[LAK on r2SCAN geometries] low-density a-InGaZnO₄ (ρ = 5.53 g/cm³), Zn atom (bonded to 4 O; 2.82 Å from the defect) at interstitial H (charge +1; as a hydroxyl; nearest metals In at 2.6 Å, In at 2.7 Å, Zn at 2.8 Å, Zn at 3.0 Å and In at 3.1 Å) (remark: such values missed their lab check; a learned potential made the glass): C_Q (e²qQ/h) of ⁶⁷Zn = 20.4 MHz
[DFT (r2SCAN)] amorphous In-Zn oxide (In:Zn = 1:3), Zn atom (bonded to 4 O at 1.96 to 2.17 Å), defect-free, quenched sample 4 (remark: such values missed their lab check; a learned potential made the glass): C_Q (e²qQ/h) of ⁶⁷Zn = 24.0 MHz, asymmetry parameter of the nuclear quadrupole interaction = 0.37